Computed values

Q: What does r2SCAN+rVV10 with HSE06 band edges give for rhombohedral GeSb2Te4(0001) on a trigonal HfSe2(0001) substrate?
A: The valence-band offset (GeSb2Te4 minus HfSe2) is 0.96 eV.

Q: What does HSE06 hybrid DFT give for tetragonal CdSiAs2(110) on a tetragonal AgGaS2(110) substrate, coincidence cell 2 (remark: this method missed its lab check)?
A: The valence-band offset (CdSiAs2 minus AgGaS2) is 1.12 eV and the conduction-band offset (CdSiAs2 minus AgGaS2) is 0.31 eV.

Task: estimate the r2SCAN+rVV10 with HSE06 band edges result for monoclinic SrGa4O7(110) on a rhombohedral RbNdO2(10-14) substrate (remark: 4f levels left out).
Answer: valence-band offset (SrGa4O7 minus RbNdO2) -0.55 eV and conduction-band offset (SrGa4O7 minus RbNdO2) -0.96 eV

Task: estimate the r2SCAN+rVV10 with HSE06 band edges result for rhombohedral Ba3As2O8(0001) on a cubic ZrO2(111) substrate.
Answer: valence-band offset (Ba3As2O8 minus ZrO2) 2.15 eV and conduction-band offset (Ba3As2O8 minus ZrO2) 3.42 eV

Q: What does r2SCAN+rVV10 with HSE06 band edges give for trigonal Te(10-10) on an orthorhombic DyCl3(001) substrate (remark: 4f levels left out)?
A: The valence-band offset (Te minus DyCl3) is 3.90 eV and the conduction-band offset (Te minus DyCl3) is -0.48 eV.

Task: estimate the r2SCAN+rVV10 with HSE06 band edges result for hexagonal AlN(10-10) on a tetragonal MgF2(110) substrate.
Answer: valence-band offset (AlN minus MgF2) 4.15 eV and conduction-band offset (AlN minus MgF2) 0.17 eV

Task: estimate the r2SCAN+rVV10 with HSE06 band edges result for tetragonal MgF2(101) on a tetragonal CdAs2(110) substrate.
Answer: valence-band offset (MgF2 minus CdAs2) -6.46 eV and conduction-band offset (MgF2 minus CdAs2) 2.26 eV

Q: What does r2SCAN+rVV10 with HSE06 band edges give for hexagonal CdSe(10-10) on a cubic LaP(100) substrate?
A: The valence-band offset (CdSe minus LaP) is -0.97 eV and the conduction-band offset (CdSe minus LaP) is 0.41 eV.

Task: estimate the r2SCAN+rVV10 with HSE06 band edges result for rhombohedral Sr2NI(10-11) on a trigonal Se(10-10) substrate.
Answer: valence-band offset (Sr2NI minus Se) 0.23 eV and conduction-band offset (Sr2NI minus Se) 1.45 eV

Q: What does r2SCAN+rVV10 with HSE06 band edges give for tetragonal Hg2GeSe4(001) on a rhombohedral BaTiO3(11-20) substrate?
A: The valence-band offset (Hg2GeSe4 minus BaTiO3) is 1.47 eV and the conduction-band offset (Hg2GeSe4 minus BaTiO3) is -1.08 eV.

Task: estimate the r2SCAN+rVV10 with HSE06 band edges result for trigonal Ac2O3(0001) on a trigonal CaMg2Sb2(0001) substrate.
Answer: valence-band offset (Ac2O3 minus CaMg2Sb2) -2.99 eV and conduction-band offset (Ac2O3 minus CaMg2Sb2) 0.72 eV

Q: What does r2SCAN+rVV10 with dielectric-dependent hybrid r2SCAN band edges give for tetragonal AlGaAs2(100) [zincblende (110)] on a tetragonal Ga2AsP(112) [zincblende (110)] substrate, coincidence cell 4 (remark: not checked against measurements)?
A: The valence-band offset (AlGaAs2 minus Ga2AsP) is -0.08 eV and the conduction-band offset (AlGaAs2 minus Ga2AsP) is -0.07 eV.